DFT results

formula & symmetry & case & theory & remark & result \\
\hline
Ge-Ge bond scission of the Ge model cluster GeH(OH)$_{2}$-GeH$_{3}$ by H$_{3}$O⁺-mediated acid hydrolysis in water & - & 3 further explicit waters, etchant at 1 mol/L, direct path with no adduct & LC-ωPBE-D3(BJ)/SMD//B3LYP-D4 & this method missed its lab check; probably too high, as the hydronium must stay beside the bond & Gibbs free energy of association of the separated reactants into the reactant complex at 25 °C 26.9 kJ mol⁻¹; ΔG‡ relative to separated reactants at 25 °C (TS1: Ge–O forming, Ge–Ge breaking, H transfer) 209.5 kJ mol⁻¹; G(intermediate) − G(separated reactants) at 25 °C (bond broken, new group on the center) 190.2 kJ mol⁻¹; ΔG of the product complex vs. separated reactants (25 °C) 26.7 kJ mol⁻¹ \\
In-Ga-Zn oxide (amorphous, 1:4:1 metal atomic ratio) & - & Ga atom (bonded to 4 O; 3.96 Å from the defect) at interstitial H (charge -1; as a hydroxyl; nearest metals Ga at 2.3 Å, Ga at 2.5 Å, Ga at 2.5 Å, Ga at 2.9 Å and In at 3.3 Å) & LAK on r2SCAN geometries & such values missed their lab check; a learned potential made the glass; metals trap two of the electrons, and in HSE06 such forms are almost never as stable as charge +1; includes a lasting rearrangement of the glass & ⁷¹Ga quadrupolar coupling constant C_Q -12.6 MHz \\
zinc-blende GaAs & F-43m & As on Ga's site next to O on As's site, charge 0, spin 1/2, about C3v symmetry, nucleus: Ga with 4 As at 2.45 to 2.49 Å, 6.82 Å from the atom with the most spin, mean of 6 alike & r2SCAN on HSE06 geometries & this charge is never the stable one; the cell is far too small for this state; the isotropic part lacks core polarization; in a test radical the isotropic part was over 25% off the all-electron value & gallium-69 contact hyperfine constant 116 MHz; ⁶⁹Ga anisotropic hyperfine parameter b (A∥ = a + 2b) 2.04 MHz \\
Ir(MeCp)(cod) adsorbed on Ir(211) precovered with 1.1 (MeCp) per nm² & - & 1.82 nm² cell, cod: 1,5-cyclooctadiene & r2SCAN+rVV10//rev-vdW-DF2 & the same calculation in rev-vdW-DF2 missed its lab check on clean surfaces; an adsorbate's ring lies on the surface, and has nearly left its metal; it binds differently on the clean surface & adsorption energy relative to that on the clean surface (positive = destabilized) 0.72 eV \\
a-InGaO (In:Ga = 1:5) & - & Ga atom (bonded to 4 O; 3.71 Å from the defect) (the lower in shift of 2 such) at interstitial H (charge +1; as a hydroxyl; nearest metals Ga at 2.5 Å, Ga at 2.6 Å, In at 2.8 Å, Ga at 2.8 Å and In at 2.9 Å) & r²SCAN & not checked against measurements; a learned potential made the glass; without the cell's charged background, about 0.2 eV higher per unit of positive charge; with the core hole its sign may differ & initial-state Ga 1s core-level binding energy shift relative to the Ga average in the defect-free film 0.07 eV; ΔE$_{B}$(Ga 1s, initial state) with respect to the same site in the defect-free cell -0.07 eV \\
GeSe in non-crystalline form & - & reaction Ge-Se + HF → Ge-F + H-Se of one molecule with one Ge-Se bond, at one 2.4 Å bond picked as typical, with the attacked Ge bonded to 4 Se, and the leaving Se to 2 Ge at an angle of 98° to the bond & r2SCAN+rVV10 & not checked against measurements; a learned potential made the glass & initial-state energy (molecule next to the bond) referenced to the free gas and the bare glass -0.25 eV \\
am-In$_{2}$O$_{3}$ & - & O atom (of a hydroxyl; neighbours In at 2.22 Å (which has 6 O), In at 2.25 Å (6 O), In at 2.27 Å (6 O); H at 0.985 Å; 0.98 Å from the defect) at interstitial H (charge +1; as a hydroxyl; nearest metals In at 2.4 Å, In at 2.7 Å, In at 2.8 Å, In at 2.9 Å and In at 3.7 Å), 1 eV broadening, energy scale calibrated to ZnO's measured peak & r2SCAN with half a core hole & such values missed their lab check; a learned potential made the glass & O K-edge onset energy (σ = 0.25 Mb) 533.20 eV; O K-edge absorption centroid position in the 528–548 eV window 539.90 eV; O K-edge XAS peak position (1st of 2 peaks) 537.1 eV; O K-edge photoabsorption peak location (no. 2 of 2) 540.1 eV \\
a shorted capacitor of polar (Pca21) Hf0.5Zr0.5O2 (111) between Ir(111) electrodes & - & 6 cation planes thick, ordered alloy, fcc Ir strained to fit the film, abrupt single-domain model, polarization counted from cubic fluorite, with 1/2 O added for each outermost cation at its top interface, polarized away from the top interface & TASK on r2SCAN+rVV10 geometries & not checked against measurements & out-of-plane E-field in the film (negative if depolarizing) -4.8 MV/cm \\
β-Si$_{3}$N$_{4}$(0001) surface terminated with 6.0 NH$_{2}$ and 6.0 NH per nm² & - & band of the twist of NH2 bonded to Hf and Si (mixed with the wag of NH2 bonded to Hf and Si; the higher in wavenumber of 2 such; one mode per cell) at the reacting site before the step N-HfCl2(NH2)* + NH3 → N-HfCl(NH2)2* + HCl (earlier: HfCl4 binds at N-H and loses Cl as HCl, then NH3 replaces the grafted group's Cl with NH2, releasing HCl), 1.5 nm² cell & PBEsol & not checked against measurements; rough, from few k-points & in-plane IR intensity per cell (x + y) 240 km/mol \\
a-GaZnO (Ga:Zn = 1:5) & - & O atom (bonded to 1 Ga and 3 Zn; to 1 Ga and 2 Zn without the defect; 3.55 Å from the defect) at interstitial H (charge +1; as a hydroxyl; nearest metals Zn at 2.5 Å, Ga at 2.5 Å, Zn at 2.5 Å, Zn at 2.6 Å and Zn at 2.7 Å) & r²SCAN & such values missed their lab check; a learned potential made the glass & C_Q (e²qQ/h) of ¹⁷O 3.07 MHz; electric field gradient asymmetry parameter 0.34 \\
CH$_{3}$CH$_{2}$OH* → CH$_{3}$CHOH* + H* on Ru(0001) at a p-cymene precoverage of 0.6 nm⁻² & - & 1.59 nm² cell, cymene: p-cymene & r2SCAN+rVV10//rev-vdW-DF2 & not checked against measurements & surface reaction energy ΔE, each adsorbate in its own cell -0.21 eV \\
reaction Ni(iPr-amd)* + H* → Ni* + HiPr-amd* on Al-terminated NiAl(100) & - & HiPr-amd: N,N'-diisopropylacetamidine, iPr-amd: N,N'-diisopropylacetamidinate & rev-vdW-DF2 & this method missed its lab check & E$_{a}$ relative to separately adsorbed reactants 1.39 eV \\